First-principles data

According to r2SCAN+rVV10, a gain peak (mostly the O-H stretch of hydrogen-bonded OH bonded to two Hf; the higher in wavenumber of 2 such) in the infrared difference spectrum (after less before, reacting groups only, field normal to the surface, 20 cm-1 line width) of the step O-H* + O-Hf(OH)3* → (O)2Hf(OH)2* + H2O (earlier: HfCl4 binds at O-H and loses Cl as HCl, then H2O replaces the grafted group's Cl with OH, releasing HCl (three times)) on OH-covered monoclinic HfO2(-111) (2.3 terminal OH nm⁻², 2.3 bridging OH nm⁻²) (1.3 nm² per periodic cell) (remark: not checked against measurements; the product may have lower forms) has an IR intensity gain per cell, expressed as a single line of equal peak height of 12 km/mol. At the r2SCAN+rVV10 level, a gain peak (mostly the C-H stretch of CH3 bonded to N) in the infrared difference spectrum (after less before, reacting groups only, field normal to the surface, 20 cm-1 line width) of the step Hf-O-H* + Zr(NMe2)4 → Hf-O-Zr(NMe2)3* + HNMe2 (earlier: HfCl4 binds at O-H and loses Cl as HCl, then H2O replaces the grafted group's Cl with OH, releasing HCl (three times)) on α-cristobalite SiO2(101) with 4.9 single silanols per nm² (1.6 nm² cell) (remark: not checked against measurements; the product may have lower forms) shows an IR intensity gain per cell, expressed as a single line of equal peak height of 23 km/mol. At the r2SCAN+rVV10 level, a gain peak (mostly the N-H stretch of hydrogen-bonded NH bonded to two Si) in the infrared difference spectrum (after less before, reacting groups only, field normal to the surface, 20 cm-1 line width) of the step N-H* + HfI4 → N-HfI3* + HI on β-Si3N4(0001) with 6.0 NH2/nm² and 6.0 NH/nm² (1.5 nm² per periodic cell) (remark: not checked against measurements; the product may have lower forms) shows an IR intensity gain per cell, expressed as a single line of equal peak height of 36 km/mol. At the r2SCAN+rVV10 level, a gain peak (mostly the O-H stretch of weakly hydrogen-bonded OH bonded to Ge) in the infrared difference spectrum (after less before, reacting groups only, field normal to the surface, 20 cm-1 line width) of the step O-H* + HfCl4 → O-HfCl3* + HCl on Ge(100)-(2×1), with one OH and one H on each dimer, and every OH on the same side of the row (1.3 nm² cell) (remark: not checked against measurements; the product may have lower forms) shows an IR intensity gain per cell, expressed as a single line of equal peak height of 9.1 km/mol. At the r2SCAN+rVV10 level, a gain peak (mostly the antisymmetric C-H stretch of CH3 bonded to O) in the infrared difference spectrum (after less before, reacting groups only, field normal to the surface, 20 cm-1 line width) of the step Si-H* + Si(nPr)(OMe)3 → Si-Si(nPr)(OMe)2* + MeOH on Si(100)-(2×1), with one H on each dimer atom (1.2 nm² cell) (remark: not checked against measurements; the product may have lower forms) shows an IR intensity gain per cell, expressed as a single line of equal peak height of 11 km/mol. According to r2SCAN+rVV10, a gain peak (mostly the C-H stretch of CH bonded to two C and N) in the infrared difference spectrum (after less before, reacting groups only, field normal to the surface, 20 cm-1 line width) of the step SiH3(NiPr2) → SiH3* + NiPr2* on pristine Ru(0001) (1.0 nm² per periodic cell) (remark: not checked against measurements; the product may have lower forms) has an IR intensity gain per cell, expressed as a single line of equal peak height of 39 km/mol. According to r2SCAN+rVV10, a gain peak (mostly the C-O stretch of CO bonded to Al) in the infrared difference spectrum (after less before, reacting groups only, field normal to the surface, 20 cm-1 line width) of the step Ru(dmbd)(CO)3 → Ru(dmbd)(CO)2* + CO* (dmbd = 2,3-dimethylbutadiene) on pristine Al(111) (1.1 nm² per periodic cell) (remark: not checked against measurements; the product may have lower forms) has an IR intensity gain per cell, expressed as a single line of equal peak height of 7.7 km/mol.